Calculated properties

At the MS2 level, Ti<sub>2</sub>PdPtSi<sub>4</sub> [Pm, No. 6] (remark: doubtful: it includes the strain energy of another functional's geometry) shows a ΔE<sub>f</sub> of -0.41 eV/atom.

At the PBE level, LiMg2 [P63/mmc] shows a lattice constant a of 3.151 Å, a lattice parameter c of 15.12 Å, a crystal density of 1.419 g/cm³, an average distance from each atom to its closest neighbor of 3.064 Å, a shortest Li–neighbor distance in the first coordination shell of 3.064 Å and a maximum distance from Li to its first-shell neighbors of 3.151 Å.

At the PET-OMat-S (machine-learned potential) level, In<sub>3</sub>PSb<sub>2</sub> [P3m1, No. 156] shows a K<sub>0</sub> of 41 GPa.

At the PBE+U level, Ba2 O6 Os1 V1 [P-3m1] shows a magnetization M of 0.08 Bohr magnetons per atom.

At the AM05 level, Al<sub>3</sub>AsSb<sub>2</sub> [P-4m2, No. 115] shows a directionally averaged hole effective mass (harmonic mean) of 0.177 m_e.

At the PET-OMAD-S (machine-learned potential) level, ilmenite-type ZnGeO3 [R-3] (+0.5% biaxial strain in the (10-10) plane) shows a strain energy of 0.432 meV atom⁻¹ and an average in-plane stress (σ<sub>xx</sub> + σ<sub>yy</sub>)/2 (tensile > 0) of 1.409 GPa.

At the r2SCAN level, Pd9In2Sn [P-3m1] (remark: doubtful) shows an electronic DOS in a window of about ±0.4 eV centered on the Fermi energy of 0.542 states/eV per atom.

At the HSE06 level, GaB<sub>3</sub>SbAs<sub>3</sub> [Ima2, No. 46] shows a theoretical E<sub>g</sub> of 1.00 eV.